DFT results

Within rSCAN, CsCl-type cobalt monosilicide (Pm-3m, No. 221) (+0.8% axial strain in the [001] direction) is found to have a mean Fermi velocity of 2.630 10⁵ m/s, a spin polarisation near the Fermi level of -64.06 % and a largest spin moment on one atom of 0.934 μB. MoCu3Te4 (molybdenum copper telluride) (P-43m, No. 215) was studied in DFT (PBEsol), where its lowest optical phonon at the zone centre (negative if imaginary) equals 57.33 cm⁻¹. Within DFT (r2SCAN), Cu2ZnY2S5 (copper zinc yttrium sulfide) (Cm, No. 8) is found to have a theoretical smallest direct gap of 1.586 eV. Within mBEEF, UAsSb (P4/nmm, No. 129) (remark: doubtful: it includes the strain energy of another functional's geometry) is found to have an energy of formation of -0.38 eV per atom. InTe2 (indium telluride) (P-3m1, No. 164) (+1% (10-10) biaxial strain) was studied in DFT (LDA), where its density of states within about 0.2 eV of the Fermi level equals 0.539 states/eV per atom, its mean Fermi velocity equals 8.113 10⁵ m/s, its energy relative to the unstrained cell equals 1.307 meV/atom and its mean in-plane stress, positive in tension equals 0.724 GPa. Within hybrid DFT (HSE06), MgNiC2 (magnesium nickel carbide) (P4/nmm, No. 129) is found to have a volume of 10.2 Å³ per atom. Within AM05, Ti3MoC4 (titanium molybdenum carbide) (I4/mmm, No. 139) is found to have a theoretical band gap of 0.00 eV. Within DFT (r2SCAN), tetragonal SrZrO3 (I4/mcm) is found to have an energy of formation of -3.64 eV per atom. In experiments on SrZrO3 (Pnma), the formation enthalpy is -1767.3 kJ/mol (298 K). LaTi7O12 (Im-3) was studied in hybrid DFT (HSE06), where its net moment equals 0.35 μB per atom. Within DFT (r2SCAN), intermetallic Ag9Cu (P4/m, No. 83) is found to have an energy of formation of 0.04 eV per atom. Within PET-OMat-S (machine-learned potential), Na2Ta2Se3S (P3m1) (remark: without LO-TO splitting) is found to have a top optical phonon of 348 cm⁻¹. Within MS-B86bl, intermetallic Ti3IrPdIn3 (P-6, No. 174) is found to have a density of states within about 0.2 eV of the Fermi level of 0.692 states/eV per atom. C4H6 (C2/m, No. 12) (-0.75% (001) biaxial strain) was studied in rVV10, where its mean electron mass equals 0.69 electron masses. Within BLYP, HgZn3Se4 (P-4m2) (remark: without LO-TO splitting) is found to have a top optical phonon of 232 cm⁻¹. cobalt pyrovanadate (Co2V2O7) (C2/c, No. 15) was studied in DFT (PBEsol), where its energy of formation equals -1.78 eV per atom. Within PET-OMAD-S (machine-learned potential), AuBiTe (gold bismuth telluride) (C2/c, No. 15) (remark: doubtful: it relaxed to a cell whose proportions differ from the given one's by over 8%) is found to have a lowest optical phonon at the zone centre (negative if imaginary) of 21.06 cm⁻¹.